[r2SCAN+rVV10] RbLi2ScBr6 (R-3): minimum scandium–bromine bond distance d_min = 2.65 Å, minimum lithium–bromine bond distance d_min = 2.68 Å, minimum rubidium–bromine bond distance d_min = 3.41 Å
[r2SCAN meta-GGA] B8Ca2H2O15 (No. 2): minimum hydrogen–oxygen bond distance d_min = 0.97 Å, minimum boron–oxygen bond distance d_min = 1.35 Å, minimum calcium–oxygen bond distance d_min = 2.37 Å
[r2SCAN meta-GGA] NbTi3Zn2 (No. 123): minimum titanium–zinc bond distance d_min = 2.75 Å, minimum titanium–niobium bond distance d_min = 2.80 Å
[r2SCAN+rVV10] Rb2PtAs2S6 (P-3): minimum arsenic–sulfur bond distance d_min = 2.27 Å, minimum platinum–sulfur bond distance d_min = 2.40 Å, minimum rubidium–sulfur bond distance d_min = 3.34 Å